First-principles data

According to one-shot HSE06 on r2SCAN+rVV10 orbitals and geometries, an unsupported ultrathin film of alpha-phase Al₂O₃ (corundum, R-3c) consisting of 7 cation layers parallel to (0001) (1 lanthanum in place of aluminum per 78 Å² cell, outermost cation layer, clean surfaces, 2×2, Miller indices from a 4.8×4.8×13.0 Å cell) (remark: the same calculation in r2SCAN+rVV10 missed its lab check) has an E_seg(La) relative to mid-slab sites (negative if the segregated site is preferred) of -4.660 eV per La.
According to r2SCAN+rVV10, a free-standing (001) film of 6 cation layers cut from polar orthorhombic (Pca21) ZrO2 (polar axis c, 1×2 cell, with 2 × (OH⁻ added on the positive face and H⁺ added on the negative face), doped with 1 La for Zr and 1 interstitial H per 53 Å² cell, dopants in the outermost cation layer at the polarization's positive face) (remark: this method missed its lab check; includes a rearrangement of a face with the dopants in the middle) has an E_seg(La) relative to mid-slab sites (negative if the segregated site is preferred) of -1.628 eV per La.
At the r2SCAN+rVV10 level, I41/amd TiO₂ (anatase) as a freestanding (101) slab 6 cation layers thick ((2×1) surface supercell, unpassivated, 1 La_Ti + 1 F_O per 39 Å², dopants in the top cation layer) (remark: this method missed its lab check) shows an E_seg(La) relative to mid-slab sites (negative if the segregated site is preferred) of -1.793 eV per La.
At the one-shot HSE06 on r2SCAN+rVV10 orbitals and geometries level, a free-standing (100) film of 6 cation layers cut from polar orthorhombic (Pca21) HfO2 (polar axis c, 1×2 cell, bare, doped with 1 La for Hf and 1 F for O per 51 Å² cell, dopants in the second cation layer) (remark: the same calculation in r2SCAN+rVV10 missed its lab check) shows an E_seg(La) relative to mid-slab sites (negative if the segregated site is preferred) of -0.225 eV per La.
According to r2SCAN on r2SCAN+rVV10 geometries, a free-standing (101) film of 6 cation layers cut from tetragonal (P42/nmc) Hf0.5Zr0.5O2 (indexed on a 3.6 × 3.6 × 5.2 Å cell, Hf and Zr in alternate planes, 1×2 cell, bare, doped with 2 La for Hf and 1 O vacancy per 90 Å² cell, dopants in the second cation layer at the face with the lower vacuum level before doping) (remark: the same calculation in r2SCAN+rVV10 missed its lab check; the doped film is only metastable with the dopants in the middle) has an E_seg(La) relative to mid-slab sites (negative if the segregated site is preferred) of -0.559 eV per La.